Simulation summary

potassium europium fluoride (K2EuF6) [Immm] was studied in r²SCAN, where its average net Bader charge per K atom equals 0.90 e, its average net Bader charge per Eu atom equals 2.46 e and its average net Bader charge per F atom equals -0.71 e.
Within r2SCAN+rVV10, C38H30Cl2O2P2Ru [P-1] is found to have an average net Bader charge per Ru atom of 0.82 e, an average net Bader charge per H atom of 0.06 e, an average net Bader charge per C atom of -0.07 e, an average net Bader charge per P atom of 1.86 e, an average net Bader charge per O atom of -1.19 e and an average net Bader charge per Cl atom of -0.60 e.